Calculated properties

Q: What does DFT-PBEsol give for SnCuYSeS2 in Cc, #9?
A: The bulk modulus is 42 GPa.

Task: estimate the DFT-PBEsol result for InCu4Pd in F-43m, #216.
Answer: bulk modulus 152 GPa

Task: estimate the PET-OMat-S (machine-learned potential) result for Al5P4Sb in R3m.
Answer: bulk modulus 72 GPa

Task: estimate the PET-OMAD-S (machine-learned potential) result for Al3Ni2Co in P4/mmm, #123.
Answer: bulk modulus 164 GPa